Computed values

PBE run on face-centered cubic Ti(001) surface, 8.1 Å film (remark: doubtful: it includes the strain energy of another functional's geometry) finished: surface energy = 1.57 J/m2; vs experiment: Ti (phase not stated): mean surface energy = 1.7 J/m² (high temperature, printed temperature unit doubtful)
PBE+D3(BJ) run on In2Al3AsSb4(11-20) surface (space group R3m, no. 160), 4.4 Å film (remark: doubtful: it includes the strain energy of another functional's geometry) finished: surface energy = 0.52 J/m2
LDA run on zinc-blende TaC(110) surface, 10.1 Å film finished: surface energy = 2.62 J/m2; vs experiment: TaC (phase not stated): mean surface energy = 1.29 J/m² (1373 K)
SevenNet-0 (machine-learned potential) run on Co2Pt3Ni(100) surface (space group C2/m, no. 12), 6.5 Å film finished: surface energy = 1.70 J/m2
PET-MAD-S 1.6 (machine-learned potential) run on LiGaS2 (space group P3m1), (11-20) surface, 11.4 Å film finished: surface energy = 0.27 J/m2
PBE run on TaP(11-20) surface (space group P-6m2, no. 187), 6.6 Å film (remark: doubtful: it includes the strain energy of another functional's geometry) finished: surface energy = 2.58 J/m2
SevenNet-0 (machine-learned potential) run on Nb3S4(0001) surface (space group P63/m, no. 176), 5.0 Å film finished: surface energy = 0.84 J/m2
EAM (force field) run on L11 NiCu (space group R-3m), (10-10) surface, 4.9 Å film finished: surface energy = 1.83 J/m2
PBEsol run on γ-P3N5(100) surface, 6.5 Å film (remark: doubtful: it includes the strain energy of another functional's geometry) finished: surface energy = 3.66 J/m2
SevenNet-l3i5+D3(BJ) (machine-learned potential) run on SrCd2P2 (space group P-3m1), (0001) surface, 22.0 Å film finished: surface energy = 0.70 J/m2
WC run on ordered Zr0.5Ti0.5O2(010) surface (space group P21/m, no. 11), 5.4 Å film (remark: doubtful: it includes the strain energy of another functional's geometry) finished: surface energy = 1.22 J/m2
r2SCAN run on ordered Zr0.25Ti0.75N(11-20) surface (space group R-3m, no. 166), 4.6 Å film (remark: doubtful: it includes the strain energy of another functional's geometry) finished: surface energy = 2.96 J/m2
PBEsol run on orthorhombic NiGe (space group Pnma), (100) surface, 8.0 Å film finished: surface energy = 2.04 J/m2
PBE run on PbSiGe2(11-20) surface (space group P3m1, no. 156), 8.3 Å film finished: surface energy = 0.60 J/m2
PBE+D3(BJ) run on ordered In0.8Al0.2N(110) surface (space group C2/m, no. 12), 9.1 Å film (remark: doubtful: it includes the strain energy of another functional's geometry) finished: surface energy = 2.10 J/m2
PBE run on sinoite (Si2N2O), (110)-oriented surface, 18.8 Å film (remark: doubtful: it includes the strain energy of another functional's geometry) finished: surface energy = 1.80 J/m2
PBEsol run on Hf4C3N(11-20) surface (space group R-3m, no. 166), 6.5 Å film finished: surface energy = 3.67 J/m2
LDA run on Fe2PtNi (space group Pmmm), (110) surface, 8.5 Å film (remark: doubtful: it includes the strain energy of another functional's geometry) finished: surface energy = 2.41 J/m2
PBEsol run on shcherbinaite (V2O5), (010)-oriented surface, 5.8 Å film finished: surface energy = 0.71 J/m2
r2SCAN+rVV10 run on MnFeNi(110) surface (space group I4mm, no. 107), 6.9 Å film (remark: doubtful: it includes the strain energy of another functional's geometry) finished: surface energy = 1.97 J/m2
MACE-MPA-0 (machine-learned potential) run on RuRhCoAl3(010) surface (space group Amm2, no. 38), 8.3 Å film finished: surface energy = 2.20 J/m2
PBEsol run on ordered Zr0.25Ti0.75(0001) surface (space group P63/mmc, no. 194), 4.7 Å film finished: surface energy = 1.81 J/m2
SCAN run on KYS2 (space group R-3m), (11-20) surface, 6.1 Å film (remark: doubtful: it includes the strain energy of another functional's geometry) finished: surface energy = 0.87 J/m2
LDA run on ordered Al0.4Ga0.6P(100) surface (space group I-4m2, no. 119), 5.8 Å film (remark: doubtful: it includes the strain energy of another functional's geometry) finished: surface energy = 1.09 J/m2
PBE run on CsCl-type TiFe(110) surface, 12.4 Å film (remark: doubtful: it includes the strain energy of another functional's geometry) finished: surface energy = 2.57 J/m2
PBEsol run on NbVC(11-20) surface (space group P3m1, no. 156), 7.5 Å film finished: surface energy = 3.35 J/m2
PBEsol run on MoRuNi(001) surface (space group C2/m, no. 12), 18.0 Å film finished: surface energy = 3.25 J/m2
SevenNet-l3i5 (machine-learned potential) run on ordered Zr0.5Ti0.5Si(010) surface (space group Pmc21, no. 26), 15.5 Å film finished: surface energy = 2.04 J/m2
PBE run on Ni2AlAs (space group Pmc21), (010) surface, 16.7 Å film (remark: doubtful: it includes the strain energy of another functional's geometry) finished: surface energy = 1.03 J/m2
revPBE run on ordered Sc0.5Al0.5N(010) surface (space group C2/m, no. 12), 4.5 Å film (remark: doubtful: it includes the strain energy of another functional's geometry) finished: surface energy = 2.91 J/m2
PBE run on VMo3(010) surface (space group Cmmm, no. 65), 8.8 Å film (remark: doubtful: it includes the strain energy of another functional's geometry) finished: surface energy = 2.75 J/m2
PBEsol run on L21 AuAgZn2(110) surface, 8.8 Å film finished: surface energy = 0.98 J/m2